Task: estimate the rev-vdW-DF2 result for solid Ca(C5Me5)2(thf)2 (molecular crystal, SG C2/c, 4 f.u./primitive cell, hypothetical packing modeled on the Sr analog).
Answer: mean r(Ca–O) 2.471 Å, mean r(Ca–C) 2.731 Å, shortest intermolecular d(C···H) 2.43 Å, shortest nonbonded H...H distance between molecules 2.12 Å and shortest nonbonded C...C distance between molecules 3.33 Å